Computed values

We ran r2SCAN on Cu13Fe2Ge2S16 (P-43m) and found that its calculated bandgap energy is 0.0 eV. We ran HSE06 on RbZnPuSe3 (Cmcm) and found that its calculated bandgap energy is 2.1 eV. When Ti2Ru3Si (Cmmm) is calculated with HSE06, the calculated bandgap energy is 0.0 eV. When C4H8Br4O2Sn (Pbcn) is calculated with HSE06, the calculated bandgap energy is 3.2 eV.